DFT results

clean (0001) surface of cobalt, surface Co atom (bonded to 9 Co, and to 2 C and Co of the adsorbate; 0.3 Å above the adsorbate-free surface's top heavy atom) beside reacted CoCp2 (split into C10H8Co (on Co) and 2 × H (on Co)), adsorbate coverage of 1.19 per nm² by PBEsol ΔSCF on r2SCAN+rVV10 geometries (remark: its lab check passed, but had no case like this; other products may be lower; about the mean of a spin-split line) -> core-level Co 2p3/2 binding-energy shift (relative to the substrate's own line) -0.25 eV